Computed values

calcium silver gallium silicide (CaAgGa2Si) (space group Imm2, #44), lattice fixed to that of CaCuGa2Si; LDA; DOS near E_F (about ±0.2 eV) 0.194 states/eV per atom